First-principles data

| Formula | Case | Method | Remark | Result |
|---|---|---|---|---|
| tetragonal P42/nmc phase of ZrO₂ with Sn on 3.12% of the cation sublattice and charge-uncompensated vacancies on 3.12% of the O sublattice | zero external stress, random alloy modelled by one Zr₃₁SnO₆₂ SQS | hybrid DFT (HSE06) | the same calculation in r2SCAN+rVV10 missed its lab check | εr^S (static, mean) 47.5; smallest principal static relative permittivity, strain-clamped 19.8; intermediate principal low-frequency dielectric constant at constant strain, ionic plus electronic 57.0; highest principal component of the static clamped-strain permittivity 65.7 |
| vacancy-compensated Ga-doped ZrO₂ (monoclinic, P21/c) with 6.25% Ga on cation sites and 1.56% vacancies on O sites | in-plane cell vectors of the polar phase's (001) plane scaled by 0% biaxial strain, own orientation of lowest energy, one special quasi-random Zr₃₀Ga₂O₆₃ cell | DFT-PBEsol | not checked against measurements | εr^S (static, mean) 20.5; static permittivity normal to the film at fixed strain, with its long axis along the film's normal and its twofold axis in the film's plane 17.4; average high-frequency dielectric constant ε∞ 5.25; smallest principal static relative permittivity, strain-clamped 17.1; intermediate principal low-frequency dielectric constant at constant strain, ionic plus electronic 21.9; highest principal component of the static clamped-strain permittivity 22.5 |
| polar orthorhombic (Pca21) ZrO2 with Sr on 6.25% of the cation sites and compensating vacancies on 3.12% of the O sites | (001) film at -2% biaxial strain, one quasi-random Zr30Sr2O62 cell | DFT-PBEsol | not checked against measurements | εr^S (static, mean) 25.3; static dielectric constant normal to the film at fixed strain 29.2; average high-frequency dielectric constant ε∞ 5.38; εaa(0) at fixed strain, a being the long axis 21.7; clamped static relative permittivity along b 24.9; static k value along the polar c axis at fixed strain 29.2 |
| oxygen-deficient Y-doped rutile TiO₂ (2 Ti-site Y and 1 O vacancy in 8 f.u.) | most stable configuration found, pseudomorphic (110) film on RuO₂, Cm symmetry, parent rutile axes a ≤ b, monodomain, 0 K, fixed strain | r2SCAN+rVV10 with PBEsol's Born charges and ε∞ | this method missed its lab check; the rutile cell is partly reconstructed; for one orientation of the dopants; the cell is polar, so this may be a frozen ferroelectric's response; undoped rutile TiO2 comes out much too soft | isotropic average of the static dielectric tensor 34.0; static relative permittivity along the film normal 13.6; static dielectric constant along a 23.2; b-axis static dielectric constant 30.3; static εr along c 48.6 |
| 8-formula-unit SrTiO₃ perovskite supercell with 4 Ca substituted for Sr | one quasi-random cell, (001) film at 0% biaxial strain, space group Pm, pseudocubic axes a ≤ b, single domain at 0 K and fixed strain | DFT-PBEsol | the same calculation in r2SCAN+rVV10 missed its lab check; the perovskite cell's tilts and polarity may come from its cation order; for one orientation of the dopants; the cell is polar, so this may be a frozen ferroelectric's response; omits the quantum motion that keeps real SrTiO3 non-polar | isotropic average of the static dielectric tensor 146; static relative permittivity along the film normal 172; static dielectric constant along a 51.1; b-axis static dielectric constant 215; static εr along c 172 |
| tetragonal (P42/nmc) Hf0.5Zr0.5O2 with Ba on 3.12% of the cation sites and compensating vacancies on 1.56% of the O sites | clamped to the polar phase's (111) plane at +2% biaxial strain, in its own lowest orientation, one quasi-random Zr16Hf15BaO63 cell | DFT (r2SCAN) | the same calculation in r2SCAN+rVV10 missed its lab check; the tetragonal cell is distorted, and is tetragonal only on average | εr^S (static, mean) 30.3; out-of-plane static permittivity at fixed strain, fourfold axis about 55° from the film normal 26.4; smallest principal static relative permittivity, strain-clamped 25.2; intermediate principal low-frequency dielectric constant at constant strain, ionic plus electronic 27.1; highest principal component of the static clamped-strain permittivity 38.6 |
| polar orthorhombic ZrO₂ (space group 29) with a cation-site Ce fraction of 6.25% | (001) film, biaxial strain ε = -3%, one quasi-random cation arrangement in a Zr₃₀Ce₂O₆₄ cell | DFT-PBEsol | not checked against measurements | εr^S (static, mean) 25.5; static dielectric constant normal to the film at fixed strain 28.9; average high-frequency dielectric constant ε∞ 5.69; εaa(0) at fixed strain, a being the long axis 21.6; clamped static relative permittivity along b 26.2; static k value along the polar c axis at fixed strain 28.9 |
| anatase-type TiO₂ doped with 1 Ti-site Ba and 2 O-site F per 16 formula units | space group P4̄m2, lowest-energy configuration sampled, fully relaxed at zero pressure, a ≤ b in the parent anatase frame, single domain, strain held fixed, 0 K | DFT-PBEsol | the same calculation in r2SCAN+rVV10 missed its lab check | isotropic average of the static dielectric tensor 44.6; static dielectric constant along a 53.0; b-axis static dielectric constant 53.0; static εr along c 27.8 |
| anatase TiO₂/HfO₂ (100) superlattice | 1 and 1 cation planes in turn, stress-free, space group P21/m, the ideal anatase cell's axes, single domain at 0 K and fixed strain | DFT (LDA) | the same calculation in r2SCAN+rVV10 missed its lab check | isotropic average of the static dielectric tensor 28.5; static εr normal to the layers 26.4; static dielectric constant along a 26.7; b-axis static dielectric constant 41.8; static εr along c 16.8 |
| perovskite KTaO3 | (001) film at +3% biaxial strain, space group Amm2, pseudocubic axes a ≤ b, single domain at 0 K and fixed strain | r2SCAN+rVV10 with PBEsol's Born charges and ε∞ | this method missed its lab check; the soft mode is very sensitive to the pseudopotentials | isotropic average of the static dielectric tensor 28.2; static relative permittivity along the film normal 35.3; static dielectric constant along a 24.7; b-axis static dielectric constant 24.7; static εr along c 35.3 |
| perovskite-phase BaTiO₃ with 1 aluminum and 1 tantalum co-substituted for titanium in every 8 formula units | Cm symmetry, lowest in energy of the configurations tested, zero-stress cell, axes apc ≤ bpc ≤ cpc, single domain at constant strain and 0 K | r2SCAN+rVV10 with PBEsol's Born charges and ε∞ | this method missed its lab check; the cell is polar, so this may be a frozen ferroelectric's response | isotropic average of the static dielectric tensor 59.1; static dielectric constant along a 67.9; b-axis static dielectric constant 67.9; static εr along c 41.6 |
| ZrO₂ with the monoclinic P21/c structure and dual cation substitution by Ca (3.12%) and Mo (3.12%) | zero external stress, random alloy modelled by one Zr₃₀CaMoO₆₄ SQS | hybrid DFT (HSE06) | - | εr^S (static, mean) 20.1; smallest principal static relative permittivity, strain-clamped 16.5; intermediate principal low-frequency dielectric constant at constant strain, ionic plus electronic 20.9; highest principal component of the static clamped-strain permittivity 22.9 |
| La/Ta co-doped tetragonal Hf₀.₅Zr₀.₅O₂ (P42/nmc) with 12.5% La and 12.5% Ta on the cation sites | zero external stress, random alloy modelled by one Hf₁₂Zr₁₂La₄Ta₄O₆₄ SQS | r2SCAN+rVV10 | this method missed its lab check; the tetragonal cell is distorted, and is tetragonal only on average; the atoms moved further after the cell was relaxed, which leaves some stress | εr^S (static, mean) 32.7; smallest principal static relative permittivity, strain-clamped 26.4; intermediate principal low-frequency dielectric constant at constant strain, ionic plus electronic 34.5; highest principal component of the static clamped-strain permittivity 37.1 |
| Ta- and N-doped o-Hf₀.₅Zr₀.₅O₂ (Pca2₁), Ta on 6.25% of cation sites and N on 3.12% of anion sites | zero external stress, random alloy modelled by one Hf₁₅Zr₁₅Ta₂O₆₂N₂ SQS | hybrid DFT (HSE06) | - | εr^S (static, mean) 23.4; εaa(0) at fixed strain, a being the long axis 20.1; clamped static relative permittivity along b 25.3; static k value along the polar c axis at fixed strain 24.8 |
| perovskite modification of SrTiO₃ | (111)-oriented film under -0.5% biaxial strain, space group P1̄, pseudocubic axes with a ≤ b ≤ c, single domain, 0 K, constant strain | DFT (LDA) | the same calculation in r2SCAN+rVV10 missed its lab check; functionals disagree over twofold along one direction; functionals disagree on whether it's polar; omits the quantum motion that keeps real SrTiO3 non-polar | isotropic average of the static dielectric tensor 420; static relative permittivity along the film normal 408; static dielectric constant along a 462; b-axis static dielectric constant 467; static εr along c 330 |
| Hf₀.₅Zr₀.₅O₂ (polar orthorhombic, No. 29) doped with Sc and Ta on 6.25% and 6.25% of the cation sites respectively | zero external stress, random alloy modelled by one Hf₁₄Zr₁₄Sc₂Ta₂O₆₄ SQS | hybrid DFT (HSE06) | - | εr^S (static, mean) 23.1; εaa(0) at fixed strain, a being the long axis 20.0; clamped static relative permittivity along b 25.1; static k value along the polar c axis at fixed strain 24.1 |